| crystal | space group | system | method | remark | result |
|---|---|---|---|---|---|
| BN | F-43m | interstitial Ru, in the lowest form on its migration path | DFT-r2SCAN | not checked against measurements | charge-state +2 relaxation volume, Fermi level pinned to the valence band edge 22.9 Å3; relaxation volume for q = +2, E_F at the CBM 24.0 Å3 |
| monoclinic ZrHfO₄ | Pc, #7 | Al(Hf)-F(O) complex, ordered alloy, lowest-energy configuration for each charge state | DFT-HSE06 | not checked against measurements | charge-state -2 relaxation volume, Fermi level pinned to the valence band edge 3.5 Å3; relaxation volume for q = -2, E_F at the CBM 0.0 Å3; rate of change of the formation energy with equibiaxial tensile strain in (001), charge -2, Fermi level at the top of the valence band 4 meV/%; dE_f/dε (uniaxial stress ∥ [100], tensile ε > 0, q = -2, E_F = E_VBM) 17 meV/% |